At the r2SCAN+SOC level, RbNa2AsO4 (I-42m) shows a valence-band spin splitting of 0.00 meV and a conduction-band spin splitting Δc of 0.00 meV.
At the r2SCAN level, monoclinic Ag₂Ga₃Al₃ (C2/m, No. 12) shows an imaginary part of the interband dielectric function at 3 eV of 10 and an imaginary part of the interband dielectric function at 5 eV of 2.4.